Computed values

1. AuCu₄Ca (11-20) surface in P-6m2, hexagonal: r²SCAN surface energy 1.2 J/m^2
2. Hg₂PtPd (112) surface in I4/mmm, tetragonal: r²SCAN surface energy 0.9 J/m^2
3. SnPbGe₂Te₄ (010) surface in Cm, monoclinic: r2SCAN+rVV10 surface energy 0.4 J/m^2
4. Cs2RbGaOS2 in P21/c, (10-1) surface: r²SCAN surface energy 0.2 J/m^2
5. CsTaO3 in Pbcm, (120) surface: r²SCAN surface energy 0.2 J/m^2
6. Ti₉Sc₈ZnN₁₈ (2-1-13) surface in P-31m, trigonal: r²SCAN surface energy 1.6 J/m^2
7. γ′-Ni₃Ti (221) surface, no spin: r²SCAN surface energy 2.6 J/m^2
8. GeSiO₄ (331) surface in Cmmm, orthorhombic: r²SCAN surface energy 1.5 J/m^2